First-principles data

formula & space group & method & remark & result \\
\hline
CuCd$_{2}$GaTe$_{4}$ & Cm, No. 8 & MACE-MPA-0 (machine-learned potential) & - & E$_{form}$ -0.36 eV/atom \\
CuIn & R-3m, No. 166 & r2SCAN+D3(BJ) & doubtful: it includes the strain energy of another functional's geometry & ΔE (vs. P3m1 phase) -56.75 meV per atom \\